First-principles data

Si, complex formed by substitutional tellurium and substitutional carbon (TeSi–CSi), charge 0, atom: Si with 3 Si at 2.32 to 2.35 Å and 1 Te at 2.58 Å, 2.6 Å from the defect; HSE06 ΔSCF on r2SCAN geometries (remark: such values missed their lab check; one k-point can split like atoms by about 0.3 eV; the frozen core may make Si's shifts 10 to 20% too large); Si 2p XPS chemical shift relative to the defect-free host: 0.52 eV
Si₄O₅N₂-covered Si(001), Si atom (bonded to 2 O at 1.60 to 1.61 Å and 2 N at 1.73 to 1.86 Å; 2.2 Å from the defect's centre; 2.0 Å into the amorphous Si4O5N2 from the interface) at interstitial H (charge +1; at the interface) in a stack; HSE06 ΔSCF (remark: atoms' shifts narrowly missed their lab check; one small model of the interface; the frozen core made Si's shifts 12% too large in test molecules); ΔEB(Si 2p) relative to the same atom in the defect-free system: 1.06 eV